r²SCAN+rVV10 run on åkermanite (Ca2MgSi2O7) finished: energy of formation = -3.26 eV/atom; vs observed: formation enthalpy = -3.3387 eV/atom (akermanite, 298 K, calorimetry)
HSE06 run on K2CoCr4O14·2H2O (P-1) finished: calculated band gap = 2.63 eV
r2SCAN run on YCu9Sn2 (P4/mbm), (1 0 0) facet finished: surface energy = 1.44 J/m2
HSE06 run on GaAl2As3 (Cc) finished: calculated least direct gap = 2.35 eV, calculated band gap with spin-orbit coupling = 1.97 eV
r²SCAN+rVV10 run on BiAu3(NO2)4(NO3)16 (P-1), (0 1 -1) facet (remark: may be polar) finished: surface energy = 0.36 J/m2
r²SCAN+rVV10 run on CdBeTe2 (Pna2_1), (1 2 0) facet finished: surface energy = 0.41 J/m2
r2SCAN run on TmAgS2 (I4_1md) (remark: 4f moments left out) finished: net moment = 0.00 μB/atom
r²SCAN+rVV10 run on K2CuNbSe4 (Fddd), (011) surface finished: surface energy = 0.23 J/m2
r2SCAN run on Nd2Cu3Ga5 (P-4m2) finished: density = 7.62 g/cm³, energy above competing phases = 23 meV/atom, states at Fermi level = 0.34 per eV per atom
r2SCAN run on cubic perovskite SrSiO3, (2 1 1) facet finished: ionization energy = 6.12 eV
HSE06 run on BaPbSi2O6 (P2_1) finished: calculated least direct gap = 4.89 eV
the study of a defect (r²SCAN, against HSE06's band edges) run on MgTa2N3 (P6_3/mcm), Fe_i defect finished: defect's formation energy in mid-gap, under the growth that favours it = 8.98 eV, interstitial's formation energy in mid-gap, from its element = 8.98 eV
r2SCAN run on Mn2As (P4/nmm) finished: shear modulus = 32 GPa, Young's modulus = 83 GPa
r2SCAN run on Zn17W18MoN36 (P-3m1), (01-11) facet finished: surface energy = 1.84 J/m2
HSE06+D3 run on Cu3TaTeSe3 (R3m) finished: calculated band gap = 2.10 eV
r²SCAN+rVV10 run on BaMg2S3 (Immm), (1 0 3) facet finished: surface energy = 0.75 J/m2